Simulation summary

La1 Te2 Tl1 in R3m, #160 was studied in HSE, where its calculated smallest direct gap equals 2.454 eV.